a-Sc0.9Nd0.1O1.5 in contact with GaN / dielectric-dependent PBE0 (remark: a learned potential made the glass; 4f levels left out) / calculated energy gap of the insulator 5.832 eV
amorphous SnO2 on monolayer WS2 / dielectric-dependent PBE0 (remark: a learned potential made the glass; this method failed its lab check) / calculated energy gap of the insulator 2.889 eV
amorphous Ge2Nb2O9 on monolayer WSe2 / dielectric-dependent PBE0 (remark: a learned potential made the glass; this method failed its lab check) / calculated energy gap of the insulator 6.229 eV
a-Zn0.7Be0.3O0.61N0.26 in contact with Ge / dielectric-dependent PBE0 (remark: a learned potential made the glass; this method failed its lab check) / calculated energy gap of the insulator 2.853 eV
a-ScTaO4 in contact with 4H-SiC / dielectric-dependent PBE0 (remark: a learned potential made the glass) / calculated energy gap of the insulator 5.743 eV
a-BeO0.61N0.26 in contact with monolayer WSe2 / dielectric-dependent PBE0 (remark: a learned potential made the glass; this method failed its lab check) / calculated energy gap of the insulator 6.585 eV
a-Zr0.6Al0.4O1.8 in contact with 4H-SiC / dielectric-dependent PBE0 (remark: a learned potential made the glass) / calculated energy gap of the insulator 6.079 eV
a-Ge0.6Al0.4O1.31N0.33 in contact with Si / dielectric-dependent PBE0 (remark: a learned potential made the glass; this method failed its lab check) / calculated energy gap of the insulator 5.515 eV